DFT results

sinoite (Si2N2O), phosphorus–boron complex (PSi–BSi), charge -1, spin 1/2, about C1 symmetry, nucleus: N with 1 B at 1.59 Å, 1 P at 1.68 Å and 1 Si at 1.74 Å, 1.68 Å from the atom with the most spin; DFT-HSE06 (remark: this charge is never the stable one); ¹⁴N isotropic hyperfine coupling constant: 82.0 MHz; ¹⁴N anisotropic hyperfine constant b (A∥ = a + 2b): 5.76 MHz; CQ(¹⁴N): -2.22 MHz; nuclear quadrupole coupling asymmetry η: 0.59; spin density integrated over the atom's Voronoi cell: 0.120 electrons; Ns↑ − Ns↓ in the atom's PAW sphere: 0.026 electrons
AlN, germanium–beryllium complex (GeAl–BeAl), charge -1, spin 1/2, about Cs symmetry, nucleus: N with 1 Be at 1.79 Å, 2 Al at 1.89 Å and 1 Ge at 1.95 Å, 1.95 Å from the atom with the most spin; DFT-HSE06 (remark: this charge is never the stable one); ¹⁴N isotropic hyperfine coupling constant: 57.5 MHz; ¹⁴N anisotropic hyperfine constant b (A∥ = a + 2b): 6.66 MHz; CQ(¹⁴N): 1.68 MHz; nuclear quadrupole coupling asymmetry η: 0.20; spin density integrated over the atom's Voronoi cell: 0.136 electrons; Ns↑ − Ns↓ in the atom's PAW sphere: 0.019 electrons
GaN, vacancy–tin complex (VGa–SnGa), charge 0, spin 1, about Cs symmetry, nucleus: N with 3 Ga at 1.87 to 1.88 Å, 3.51 Å from the atom with the most spin; DFT-HSE06; ¹⁴N isotropic hyperfine coupling constant: 3.46 MHz; ¹⁴N anisotropic hyperfine constant b (A∥ = a + 2b): 1.24 MHz; CQ(¹⁴N): -1.96 MHz; nuclear quadrupole coupling asymmetry η: 0.05; spin density integrated over the atom's Voronoi cell: 0.049 electrons; Ns↑ − Ns↓ in the atom's PAW sphere: 0.003 electrons
h-BN, nitrogen–aluminum complex (NB–AlB), at the measured lattice, charge -1, spin 1/2, about C1 symmetry, nucleus: N with 2 B at 1.41 Å and 1 Al at 1.80 Å, 3.4 Å from the atom with the most spin; PBEsol on HSE06 geometries (remark: this charge is never the stable one; a lower, rearranged state exists); ¹⁴N isotropic hyperfine coupling constant: 11.0 MHz; ¹⁴N anisotropic hyperfine constant b (A∥ = a + 2b): 2.27 MHz; CQ(¹⁴N): -2.54 MHz; spin density integrated over the atom's Voronoi cell: 0.045 electrons